Calculations on the etch step (*Si)2(*SiF)GeF + HF(g) → (*Si)2GeF2 + *SiHF (HF breaking the Ge-Si dimer bond; Ge in place of the reacting Si atom) on silicon (100)-(2×1) with a single fluorine on each dimer atom (cell area 1.18 nm²) with r2SCAN+rVV10 yield a d(Ge–F) of the new bond in the product of 1.73 Å and a d(Si–H) of the new bond in the product of 1.48 Å.
With PBEsol ΔSCF on r2SCAN geometries, we obtain for interstitial H next to interstitial H in rutile TiO2 in P42/mnm (charge +2, atom: O with 1 H at 0.98 Å and 3 Ti at 2.09 to 2.18 Å, 1.0 Å from the defect) (remark: such values missed their lab check) a ΔEB(O 1s) relative to the perfect crystal of 1.56 eV.